Simulation summary

Compound	Case	Theory	Result
solid Zr(C5H4tBu)2Cl2	molecular crystal, space group P21, 2 formula units per primitive cell, hypothetical packing copied from the Ti analogue	rev-vdW-DF2	Zr-Cl bond length (avg.) 2.462 Å; Zr-C bond length (avg.) 2.533 Å; shortest Cl···H contact between neighbouring molecules 2.56 Å; shortest C···H contact between neighbouring molecules 2.65 Å; shortest H···H contact between neighboring molecules 2.16 Å
solid Zr(C5H15N2Si)3Cl (C5H15N2Si has SMILES CN(C)[N-][Si](C)(C)C)	molecular crystal, space group P21/c, 4 formula units per primitive cell	rev-vdW-DF2	Zr-Cl bond length (avg.) 2.513 Å; Zr-N bond length (avg.) 2.210 Å; shortest Cl···H contact between neighbouring molecules 2.52 Å; shortest H···H contact between neighboring molecules 2.15 Å; shortest C···H contact between neighbouring molecules 2.83 Å